Calculated properties

1. AlInBi$_{2}$Se$_{6}$ (#6): optB86b-vdW E$_{f}$ -0.50 eV per atom
2. Nb$_{2}$MgS$_{4}$ (#6): r²SCAN V/N 18.1 Å^3/atom